When a gain peak (mostly the Si-H stretch of SiH bonded to Ge and two Si) in the infrared difference spectrum (after less before, reacting groups only, field normal to the surface, 20 cm-1 line width) of the step SiH4(g) → SiH3* + H* (at two bonded surface atoms (bare Ge and bare Ge)) on otherwise H-terminated Si(110) (1.3 nm² cell) is calculated with r2SCAN+rVV10 (remark: not checked against measurements; the product may have lower forms), the IR intensity increase ΔI per cell, as one line of the same peak height is 5.9 km/mol.